Calculated properties

* γ''-NbNi$_3$ (No. 139), -0.75% biaxial strain in the (001) plane: DFT (PBEsol) average DOS within approximately ±0.2 eV of the Fermi level 0.409 states/eV per atom, average band velocity magnitude at E$_F$ 4.078 10⁵ m/s, strain-induced change in total energy 1.646 meV/atom, direction-averaged in-plane stress σ$_{ip}$ (positive for tension) -2.683 GPa